Calculated properties

Formula; Symmetry; Case; Theory; Result
Na2SiO3; Cmc21; -; r²SCAN; phonon thermal conductivity κ_ph in the direction where it is highest, from the Boltzmann equation with r2SCAN at 300 K 7.49 W m⁻¹ K⁻¹
monoclinic AgCuIn2Te2Se2; C2; -; r2SCAN+rVV10; phonon thermal conductivity κ_ph in the direction where it is highest, from the Boltzmann equation with r2SCAN at 300 K 2.33 W m⁻¹ K⁻¹
α-BaZn2As2; Pnma; -; r²SCAN; "phonon thermal conductivity κ_ph in the direction where it is highest, from the Boltzmann equation with r2SCAN at 300 K 2.95 W m⁻¹ K⁻¹; r2SCAN gain in phonon thermal conductivity at 300 K with all elements monoisotopic 0.8 %"
monoclinic Mg2GaSbN4; Pc; temperature: 300, grain: 20; r²SCAN; "phonon thermal conductivity κ_ph in the direction where it is highest, from the Boltzmann equation with r2SCAN at 300 K 52.94 W m⁻¹ K⁻¹; κ_L (avg., isotopically pure, 300 K, r2SCAN-BTE) 51.61 W m⁻¹ K⁻¹; four-phonon scattering fraction for heat-carrying modes at 300 K from the Boltzmann transport equation with r2SCAN 2.4 %; Λ at κ_cum/κ_L = 0.5 (r2SCAN phonon BTE, 300 K) 331.4 nm; κ_L along a at 300 K (BTE, r2SCAN) 47.87 W m⁻¹ K⁻¹; lattice thermal cond. κ_latt ∥ b (T = 300 K, r2SCAN, Boltzmann eq.) 49.18 W m⁻¹ K⁻¹"